Calculated properties

r2SCAN predicts that Au13 Pd3 [Amm2, #38] has a net spin moment of 0.0 Bohr magnetons per atom. DD-RSH-CAM with spin-orbit coupling predicts that Bi1 Hf1 K1 O6 Sr1 [F-43m, #216] has a computed energy gap of 4.6 eV. r2SCAN+U+rVV10 predicts that CaIrO3-type Fe₂O₃ (011) has a surface formation energy of 1.1 J m⁻². Experiment gives Fe2O3 (R-3c) a mean surface energy of 1.35 J/m² (300 K). r2SCAN predicts that Cd1 Pd4 Si2 (100) [P4₂/mnm, #136] has an electron work function of 4.3 eV. r2SCAN predicts that Cd8 O1 S8 Se7 Zn8 [P1, #1] has a ΔHf of -0.8 eV/atom. HSE06 predicts that LuAlO₃ perovskite has a computed energy gap of 7.7 eV. PBEsol predicts that Hf1 Mn1 Sb2 [P-3m1, #164] (compare: elements) has a V_PBEsol of 21.37 Å^3/atom, a PBEsol formation energy of -0.226 eV/atom and a largest magnetic moment on any atom in GGA-PBEsol of 3.07 μ_B. r2SCAN+rVV10 predicts that L12 ScIr3 [Pm-3m] has a net spin moment of 0.0 Bohr magnetons per atom. r2SCAN gives Ca3 Ir2 Mn2 O12 [P1, #1] a ΔHf of -2.0 eV/atom. r2SCAN gives Ge1 O4 Sr2 [Pna2₁, #33] a STH level depth of 2.84 eV and a self-trapped hole (STH) binding energy of 1.09 eV. HSE06 gives N2 W1 [P6₄22, #181] a computed energy gap of 1.6 eV. r2SCAN+rVV10 gives defect chalcopyrite HgGa₂S₄ a computed energy gap of 2.1 eV. Measurements on HgGa2S4 (I-4) find a band gap of 2.84 eV (defect chalcopyrite, 298 K).